Simulation summary

GaAs in F-43m, P on As's site at the Ga core of the 90° Shockley partial, Burgers vector 1/6⟨112⟩, line along ⟨110⟩, glide plane (111), core structure: glide set, with the double-period reconstruction, one defect per 16.0 Å of line by HSE06 on r2SCAN geometries (remark: not checked against measurements) → most stable charge state at the dislocation core with the Fermi level at mid-gap 0.00 e, ground-state charge of the defect in bulk material away from the dislocation, EF at the middle of the band gap 0.00 e
SiC in F-43m, P on C's site at the C core of the 30° Shockley partial, Burgers vector 1/6⟨112⟩, line along ⟨110⟩, glide plane (111), core structure: glide set, with its core atoms paired along the line, one defect per 12.3 Å of line by HSE06 on r2SCAN geometries (remark: not checked against measurements) → most stable charge state at the dislocation core with the Fermi level at mid-gap 1 e, ground-state charge of the defect in bulk material away from the dislocation, EF at the middle of the band gap 1 e